Simulation summary

Q: What does r2SCAN meta-GGA give for VAl3 (I4/mmm) (D022 structure, in shear on (001) along [110], other stresses relaxed) (remark: run without spin, though a magnetic state lies lower at the highest stress; past the first instability in r2SCAN)?
A: The shortest V-Al distance (among the unstrained crystal's neighbours, at the highest stress) is 2.64 Å, the longest V-Al distance (among the unstrained crystal's neighbours, at the highest stress) is 3.15 Å, the shortest Al-Al distance (among the unstrained crystal's neighbours, at the highest stress) is 2.55 Å and the longest Al-Al distance (among the unstrained crystal's neighbours, at the highest stress) is 3.10 Å.